Simulation summary

crystal; space group; case; functional; remark; surface energy per unit area [J/m^2]
Sc6ZnBi2; P-62m; (10-10) surface, 6.7 Å film; BEEF-vdW; doubtful: it includes the strain energy of another functional's geometry; 1.0